First-principles data

compound, system, method, remark, IR intensity per cell with the field normal to the surface [km/mol]
α-cristobalite SiO2(101) with 4.9 single silanols per nm², "band of the antisymmetric Ti-Cl stretch of Cl bonded to Ti (mixed with the bend of OH bonded to Hf and Ti; Hf-O stretch of OH bonded to Hf and Ti; the higher in wavenumber of 2 such; one mode per cell) at the reacting site after the step Hf-O-H* + TiCl4 → Hf-O-TiCl3* + HCl (earlier: HfCl4 binds at O-H and loses Cl as HCl, then H2O replaces the grafted group's Cl with OH, releasing HCl (three times)), 1.6 nm² cell", PBEsol, not checked against measurements; the product may have lower forms, 110
β-Si3N4(0001) covered with NH2 (6.0 nm⁻²) and NH (6.0 nm⁻²), "band of the free N-H stretch of hydrogen-bonded NH2 bonded to Hf and Si (one mode per cell) at the reacting site before the step N-HfCl2(NH2)* + NH3 → N-HfCl(NH2)2* + HCl (earlier: HfCl4 binds at N-H and loses Cl as HCl, then NH3 replaces the grafted group's Cl with NH2, releasing HCl), supercell cross-section 1.5 nm²", rev-vdW-DF2, not checked against measurements, 10
hydroxylated m-HfO2(-111) with 2.3 terminal and 2.3 bridging OH groups per nm², "band of the O-H stretch of OH bonded to Hf (one mode per cell) at the reacting site before the step O-H* + O-MoO2Cl* → (O)2MoO2* + HCl (earlier: MoO2Cl2 binds at O-H and loses Cl as HCl), supercell cross-section 1.3 nm²", PBEsol, "not checked against measurements; other bonds also changed, which the equation doesn't show", 8.8
otherwise hydrogen-terminated Si(110) surface, "band of the Ge-H stretch of GeH bonded to three Si (one mode per cell) at the reacting site before the step Cl* + H* → HCl(g) (at two top atoms that face each other across a trough (Ge-Cl and Ge-H)), supercell cross-section 1.3 nm²", rev-vdW-DF2, not checked against measurements, 7.9